First-principles data

the reaction Ir(EtCp)(chd)* + O* → Ir(cyclo[C(CHCH3)CHCHCHCH])(chd)* + OH* on Ir(111) precovered with 5.0 O per nm², 1.61 nm² cell, chd: 1,3-cyclohexadiene by rev-vdW-DF2 => stretched C-H bond length in the TS geometry (bond breaking) 1.43 Å, r(H···O) of the newly forming bond in the transition structure 1.17 Å, absolute value of the transition-state imaginary frequency, frozen slab 1148 cm⁻¹, q_Bader(ads) at the TS -0.08 e, ΔE_ZPE‡ for the forward reaction -0.19 eV